First-principles data

r2SCAN+rVV10 predicts that the reaction Si-CH3 + H2S → Si-SH + CH4 of one molecule with one Si-CH3 bond in organosilicate glass (SiCOH) with one methyl group to three Si (modelled as Si30C10O55H30) (at one 1.84 Å bond picked for a low transition state, with the attacked Si bonded to 3 O and 1 C, and the leaving C to 3 H and 1 Si at angles of 111°, 111° and 111° to the bond, in the product) (remark: the glass is a bond-switching model) has a Si(attacked)–S(molecule) distance of 2.12 angstrom.